First-principles data

We ran LAK on r2SCAN geometries on an O atom (neighbours Ga at 1.87 Å (which has 4 O), Ga at 1.91 Å (4 O), Ga at 2.01 Å (4 O); 2.73 Å from the defect) at an O vacancy with one H 2.6 Å away (charge 0; as H on metal; the missing O was bonded to 1 Ga and 3 Zn; the metals nearest to the vacant site are Ga at 2.0 Å, Zn at 2.3 Å, Zn at 2.6 Å, Zn at 2.8 Å and Zn at 3.3 Å) in low-density non-crystalline InGaZnO₄ (mass density 5.53 g/cm³) (remark: a learned potential made the glass; the structure isn't a minimum in HSE06; it may ionize in a larger cell; this form is never the stable one in HSE06) and found that its s contribution to the local spin moment in the PAW sphere is 0.009 electrons and its α minus β p-electron population in the atom's PAW sphere is 0.035 electrons.

We ran DFT (r2SCAN) on a Ga atom (neighbours O at 1.91, 1.93, 1.94 and 2.08 Å; H at 1.68 Å; nearest metal In at 2.96 Å; 1.58 Å from the defect) at an O vacancy holding one H (charge 0; as H on metal; the missing O was bonded to 2 In and 1 Ga; nearest metals Ga at 1.6 Å, In at 1.7 Å, Ga at 3.3 Å, In at 3.4 Å and Zn at 3.5 Å) in amorphous mixed oxide of indium, gallium and zinc in the atomic proportions 2:1:2 (remark: a learned potential made the glass; it may ionize in a larger cell; this form is never the stable one in HSE06) and found that its s contribution to the local spin moment in the PAW sphere is -0.005 electrons, its α minus β p-electron population in the atom's PAW sphere is 0.001 electrons and its d spin density integrated over the atom's PAW sphere is 0.010 electrons.